[r2SCAN+rVV10] Mg(0001) on Ta2C(0001) (anti-CdI2 structure): work of separation = 2.76 J/m², work of adhesion (at most twice the metal's surface energy) = 1.33 J/m², contact angle = 0 degrees, spacing = 2.44 Å
[r2SCAN+rVV10] I-42d CuInS2(110) on P-4m2 InGaP2(100) [zincblende (110)]: work of separation = 1.51 J/m², shortest distance across = 2.25 Å, interface dipole = 0.30 eV